Formula & Symmetry & System & Method & Volume [Å³ per atom] \\
\hline
orthorhombic In$_2$Ca$_2$O$_5$ & Ima2 & -0.5% biaxial strain in the (001) plane & MACE-MPA-0 (machine-learned potential) & 14.6 \\